Computed values

PBE0@PBE run on lanthanum yttrium oxide (LaYO3) (space group P3m1, #156), (11-20) surface plane, 7.6 Å film finished: electron affinity = 0.8 eV
HSE06@PBE run on HZO (HfZrO4) (space group P-421m, #113), (001) surface plane, 19.3 Å film finished: electron affinity = 1.4 eV
r2SCAN run on Al2 As2 Ga1 Sb1(100) (space group I-4m2, #119), 6.3 Å film finished: electron affinity = 4.9 eV
HSE06 run on WTe2, Se substituting for Te in a sheet, 1 in 24 finished: electron affinity = 3.3 eV
r2SCAN run on As1 Ga1 I1 Li1(11-20) (space group R3m, #160), 6.2 Å film finished: electron affinity = 4.1 eV
PBEsol run on β-GaAlO3 (space group C2/m), (001) surface, 22.4 Å film finished: electron affinity = 5.6 eV
PBE run on monoclinic InGaO3(100), 12.7 Å film finished: electron affinity = 4.8 eV
PBEsol run on C1 Ge1 Si1 Sn1(11-20) (space group P3m1, #156), 3.7 Å film finished: electron affinity = 4.1 eV